Computed values

At the r2SCAN level, TmAgTe2 (space group P3m1) shows a formation energy of -1.04 eV per atom.